First-principles data

InGaAsSb (P3m1), (11-20) surface plane, t_film = 8.5 Å
functional: DFT-LDA
ionization potential: 5.1 eV